Task: estimate the PBEsol+D3(BJ) result for InAl2N3 (Cm).
Answer: hole effective mass m_h* harmonically averaged over directions 0.560 m₀

Q: What does rSCAN give for cubic caesium lead chloride (No. 221)?
A: The hole effective mass m_h* harmonically averaged over directions is 0.208 m₀.

Q: What does PBE+D4 give for Ba4TeSe3 (Pm-3m)?
A: The hole effective mass m_h* harmonically averaged over directions is 0.432 m₀, the Voigt–Reuss–Hill shear modulus is 20.72 GPa, the VRH Young's modulus is 52.17 GPa, the highest Γ-point phonon frequency of the simulation cell is 132.9 cm-1, the energy of mixing ΔE_mix (reference states: BaTe and BaSe, both in space group Fm-3m) is 36.32 meV/atom and the ν_H is 0.259.

Task: estimate the GGA-PBE result for ZrSnHf2Si4O16 (No. 71).
Answer: hole effective mass m_h* harmonically averaged over directions 1.664 m₀ and energy of mixing ΔE_mix (reference states: SnHfSi2O8 and ZrHfSi2O8, both in space group Cmmm) -0.420 meV/atom

Q: What does r²SCAN+D3(BJ) give for a nanosheet of 3R-tungsten(IV) sulfide (No. 160) (thickness of 3 layers)?
A: The hole effective mass m_h* harmonically averaged over directions is 0.748 m₀.

Q: What does GGA-PBE give for ordered Sc0.8In0.2N (No. 139) (remark: doubtful: the gap is so narrow that the bands may be inverted)?
A: The hole effective mass m_h* harmonically averaged over directions is 0.380 m₀.

Q: What does MS2 give for a nanosheet of GaS (gallium monosulfide) (No. 186) (thickness of 3 layers)?
A: The hole effective mass m_h* harmonically averaged over directions is 5.057 m₀.

Task: estimate the GGA-PBE result for Cd2HfO4 (No. 55).
Answer: hole effective mass m_h* harmonically averaged over directions 1.151 m₀

Task: estimate the GGA-PBE result for Mg4Ge2SnSiN8 (No. 1) (remark: doubtful).
Answer: hole effective mass m_h* harmonically averaged over directions 1.971 m₀

Task: estimate the GGA-PBE result for Cd2Zn2Se3S (No. 42).
Answer: hole effective mass m_h* harmonically averaged over directions 0.213 m₀ and energy of mixing ΔE_mix (reference states: CdZnS2 and CdZnSe2, both in space group P-4m2) 3.795 meV/atom

Task: estimate the r²SCAN+D3(BJ) result for a nanosheet of HfSSe (No. 12) (thickness of 2 layers).
Answer: hole effective mass m_h* harmonically averaged over directions 0.208 m₀

Task: estimate the GGA-PBEsol result for Li2GeSe2S (No. 9) (remark: doubtful).
Answer: hole effective mass m_h* harmonically averaged over directions 1.246 m₀